{"formula": "a-InGaZnO₄ (cooling rate 3 K/ps)", "case": "O atom (bonded to 2 In and 2 Ga; 3.84 Å from the defect) at interstitial H (charge -1; as a hydroxyl; nearest metals Ga at 2.4 Å, Ga at 2.5 Å, Zn at 2.5 Å, Ga at 2.6 Å and In at 2.7 Å)", "xc": "r²SCAN", "remark": "such values missed their lab check; a learned potential made the glass; metals trap two of the electrons, and in HSE06 such forms are almost never as stable as charge +1; includes a lasting rearrangement of the glass", "¹⁷O quadrupolar coupling constant C_Q [MHz]": -3.38, "asymmetry parameter of the nuclear quadrupole interaction": 0.81}